Calculated properties

Crystal  Symmetry  Functional  Volume [Å³ per atom]
ScCu2  I4/mmm  PET-OMAD-S (machine-learned potential)  15